crystal; system; theory; remark; Zn 2p3/2 core-electron binding energy (CEBE) from the adsorbate-free substrate's vacuum level on a scale anchored to one measured line [eV]
a-InGaZnO4 (6.9 OH/nm²); "surface Zn atom (bonded to 4 O; 2.5 Å below the adsorbate-free surface's top heavy atom) beside the adsorbed product of the step O-AlMe2* + H2O → O-AlMe(OH)* + CH4 (earlier: AlMe3 monomer binds at O-H and loses Me as CH4), 0.86 nm⁻² coverage"; PBEsol ΔSCF on r2SCAN+rVV10 geometries; "its lab check passed, but had no case like this; one small patch, and a learned potential made the glass; the surface is metastable, as it has a lower form; its calibration, in a metal, may not carry over; the product may have lower forms"; 1025.90